Computed values

When Ge$_{2}$SnTe$_{3}$ (Cm) is calculated with SevenNet-l3i5 (machine-learned potential), the volume is 30 Å³ per atom. When Cd3Hg3Se5Te (P3m1) (-1.5% biaxial strain in the (10-10) plane) is calculated with N12, the volume is 30 Å³ per atom. We ran PBEsol on Cu$_{2}$SiTe$_{3}$ (Imm2) and found that its volume is 25 Å³ per atom. When Hf2Nb2PdIn (Pm) is calculated with PET-OMat-S (machine-learned potential), the volume is 19 Å³ per atom.